substitutional Co on the Al sublattice at the Σ9 (221)/[1-10] STGB in CsCl-type NiAl, solute swapped for an Al atom 0.2 Å from the plane of the boundary, one per 0.74 nm² of boundary area by DFT-r2SCAN (remark: not checked against measurements) -> segregation energy relative to a substitutional site in bulk NiAl (negative = favorable segregation) -0.21 eV
Cl-for-Al substitution at the NiAl(110)‖w-AlN(000-1) (N-terminated) coincidence interface, 0.93 nm² of interface per solute atom, surface cell ratio 8:11, relative rotation 12.4°, residual AlN strain 3.7% / -2.7% by DFT-PBEsol (remark: not checked against measurements; an idealized interface, with no sites tried inside the AlN; the solute relaxes over 1 Å off that site) -> minimum segregation energy over all sites, relative to a substitutional site in bulk NiAl (negative if bound) -2.96 eV